Computed values

TeSe2 (C2), Sb substituting for Te, 1 in 8 | r2SCAN+D3(BJ) | lattice constant a 7.463 Å | lattice constant b 4.250 Å | lattice constant c 5.367 Å | mean distance from the doped site to its 2 nearest neighbours 2.685 Å | change in volume per atom -2.289 %
CaV2O5 (P21/m), Se substituting for O (next to 3 V), 1 in 20 | DFT-LDA (remark: doubtful: it includes the strain energy of another functional's geometry) | substitution energy 5.27 eV
Pt8Sn (I4/mmm), (001) surface, 4.0 Å film | PET-MAD-S 1.6 (machine-learned potential) | surface energy 1.85 J/m2
Sn2Si5C (#82) | GGA-PBEsol | shear modulus (Hill average) 56.74 GPa | Young's modulus (Hill average) 141.5 GPa | elastic constant C11 149.5 GPa | elastic constant C12 62.34 GPa | elastic constant C13 68.86 GPa | elastic constant C33 139.3 GPa
Ta2Cr2O11 (R-3m) | HSE06+D3 | mean electron mass 0.94 m_e
Ba5SrPd4Cd4 (#12) | PET-OMat-S (machine-learned potential) | energy of formation -0.44 eV/atom
Ge6S3SeTe2 (#1), As replacing Te (site 1 of 2), 1 in 4 | GGA-PBEsol | substitution energy 0.27 eV
Zr2ZnIn (I4/mmm), (100) surface, 6.5 Å film | r²SCAN | surface energy 1.51 J/m2
Cs2NaTiF6(110) surface (#225), 12.3 Å film | DFT-LDA | net moment 0.10 μB/atom
beta-Mg2V2O7 | PBEsol+DMFT | largest lasting moment of a d shell in the paramagnet 0.075 μB | largest instantaneous moment of a d shell 1.468 μB
SrAgVO4 (#11), neutral vacant Ag site, 28-atom cell | rMS-RPBEl | net spin moment of the cell 0.999 μB | largest spin moment on one atom 0.198 μB
CaZrO3, (010) surface slab, about 10 Å thick (on the ordered crystal's own axes) | mBEEF | electron affinity 1.51 eV